Calculated properties

La$_2$Ni$_4$AuSb$_3$ in P-4m2, No. 115 was studied in DFT (r2SCAN), where its lattice parameter a equals 4.448 Å and its lattice constant c equals 9.985 Å.
Within DFT (PBEsol), lacunar spinel V$_4$AlS$_8$ in F-43m, No. 216 is found to have a density of states within about 0.4 eV of the Fermi energy of 0.635 states/eV per atom.
A neutral La vacancy in CaLaAgSe3 in Cmcm (36-atom cell, from the pure elements) was studied in DFT (r2SCAN) (remark: doubtful: the cell's symmetry or starting geometry may have kept it from a lower structure), where its defect formation energy equals 8.2 eV.
Within HSE06+D3(BJ), a Bi-on-Sn substitution (BiSn) (site 2 of 2) in ZrTiSn$_2$Se$_8$ in P3m1, No. 156 (1 in 6) is found to have a computed largest E$_g$ near the Fermi energy of 0.295 eV and a computed HOMO-LUMO gap of 0.000 eV.
Within DFT (r2SCAN), SnPtGe in F-43m, No. 216 is found to have a formation energy per atom of -0.3 eV atom⁻¹.
A neutral Zr vacancy defect (VZr) in ZrInAl$_2$ in I-4m2, No. 119 (36-atom cell) was studied in DFT (PBEsol), where its density of states within about 0.4 eV of the Fermi energy equals 0.390 states/eV per atom.
Within HSE12, HfS$_2$Br$_2$ in C2/m, No. 12 is found to have a computed band gap of 2.9 eV.
A (100)-oriented film of Mn$_5$Ge (about 7 Å thick) was studied in DFT (LDA) (remark: doubtful), where its net magnetization equals 0.7 μB/atom.